Crystal; Symmetry; Case; Theory; Result
Ir2Sn3; C2/c; (110) surface, 10.3 Å film; r2SCAN+SOC; electronic DOS in a window of about ±0.2 eV centered on the Fermi energy 0.446 states/eV per atom
Ta-Cr compound Ta₄Cr; -; film with its surfaces parallel to the (100) planes, approx. thickness: 7 Å, orientation: {210} (parent cubic basis), substitution: V for outermost Ta; DFT-PBEsol; "electronic DOS in a window of about ±0.2 eV centered on the Fermi energy 1.272 states/eV per atom; spin polarisation near the Fermi level -5.32 %"